[r²SCAN] AgAuLa [Imm2], substrate: Si(001): lattice mismatch strain with Si(001) at the best simple match = 6.4 %, MCIA on the silicon (001) substrate for mismatch up to 2% = 178 Å²
[r²SCAN] IrLa₂Rh₃Si₄ [Ibam], substrate: Si(001): lattice mismatch strain with Si(001) at the best simple match = 6.6 %, MCIA on the silicon (001) substrate for mismatch up to 2% = 133 Å²